At the DFT (PBEsol) level, potassium lanthanum thallium iodide (K$_{2}$LaTlI$_{6}$) [R3, no. 146] (cell parameters taken from K$_{2}$YTlI$_{6}$) (remark: without LO-TO splitting) shows an ω$_{max}$(Γ) of 134 1/cm.
According to DFT (PBEsol), In$_{5}$NP$_{4}$ [R3m, no. 160] (uniaxial [0001] strain of -3%) has a strain-induced change in total energy of 7.599 meV/atom and a uniaxial stress (tension positive) of -3.420 GPa.
At the DFT (PBEsol) level, Sn3Ge5 [Cm] (+2% biaxial strain in the (001) plane) shows a lowest optical phonon frequency at Γ (imaginary shown as negative) of 39.64 1/cm.
According to r2SCAN meta-GGA, yttrium scandium vanadium oxide (YScV$_{2}$O$_{8}$) [I$\bar{4}$m2, no. 119] has a hole effective mass (harmonic mean over directions) of 4.080 m₀, a largest normal-mode wavenumber at the simulation cell's Brillouin-zone center of 941.0 1/cm and an enthalpy of mixing ΔH$_{mix}$ from the I41/amd end members YVO$_{4}$ and ScVO$_{4}$ of 15.57 meV/atom.
According to r2SCAN+D3(BJ), K$_{2}$HfTeO$_{6}$ [Fm$\bar{3}$m, no. 225] (uniaxial [001] strain of -2.4%) (remark: without LO-TO splitting) has an ω$_{max}$(Γ) of 899 1/cm.
At the rVV10 level, GeSi13 [R3m] (remark: doubtful: it includes the strain energy of another functional's geometry) shows a formation energy from the elements of 0.0 eV/atom.
According to SCAN, TiRhAl5 [P4/mmm] has a volume per atom of 16 Å³ per atom.
At the DFT (PBEsol) level, hafnium titanium rhodium phosphide (Hf$_{3}$TiRh$_{4}$P$_{4}$) [P$\bar{4}$3m, no. 215] shows a lowest optical phonon frequency at Γ (imaginary shown as negative) of 109.7 1/cm and a Δn (n$_{e}$ − n$_{o}$) of 0.000.